Computed values

[G0W0@ωB97X-D3(BJ)//ωB97X-D3(BJ)] gaseous Co(SiCl3)(CO), name: carbonyl(trichlorosilyl)cobalt (remark: not checked against measurements): ionisation energy of occupied level 1, counted from the highest, degenerate levels grouped = 9.2 eV, ionisation energy of occupied level 2, counted from the highest, degenerate levels grouped = 9.4 eV, ionisation energy of occupied level 3, counted from the highest, degenerate levels grouped = 9.5 eV, ionisation energy of occupied level 4, counted from the highest, degenerate levels grouped = 10.9 eV, ionisation energy of occupied level 5, counted from the highest, degenerate levels grouped = 11.2 eV, ionisation energy of occupied level 6, counted from the highest, degenerate levels grouped = 11.2 eV